Simulation summary

formula	space group	system	method	remark	result
Ti5Ga	Cmmm	+3% uniaxial strain along [001]	SevenNet-0 (machine-learned potential)	doubtful: it relaxed to a cell whose proportions differ from the given one's by over 8%	energy relative to the unstrained cell 1.242 meV/atom; uniaxial stress, positive in tension 0.783 GPa
ScHf4Ti	Amm2	+1.2% biaxial strain in the (100) plane	DFT (PBEsol)	-	density of states within about 0.2 eV of the Fermi level 0.734 states/eV per atom; energy relative to the unstrained cell 3.595 meV/atom; mean in-plane stress, positive in tension 2.249 GPa
Zr2Ti3Ir	R-3m	-	DFT (PBEsol)	-	phonon-limited resistivity at 300 K 46.1 μΩ cm
Li2SrPbBi2	P-3m1, no. 164	-	B1WC	-	theoretical smallest direct gap 0.788 eV; median energy of the optical transitions 2.099 eV
Ba4ZnCd	P2/m	-	HSE06 hybrid DFT	-	density of states within about 0.4 eV of the Fermi level 0.869 states/eV per atom; highest zone-centre vibration of the computed cell 89.91 cm⁻¹; energy of mixing from Ba2Zn and Ba2Cd in the I4/mmm structure 4.540 meV/atom
ScZn2BiO6	R3, no. 146	-	r2SCAN meta-GGA	-	volume 11.7 Å³ per atom
BaAu2GaGe	I-4m2, no. 119	-	MS-PBEl	-	volume 23.0 Å³ per atom
Mg2CdP2	P3m1	-	DFT (PBEsol)	-	hole mass (harmonic mean over directions) 0.329 m_e; shear modulus (Hill average) 28.03 GPa; Young's modulus (Hill average) 73.61 GPa; elastic constant C11 115.5 GPa; elastic constant C12 56.58 GPa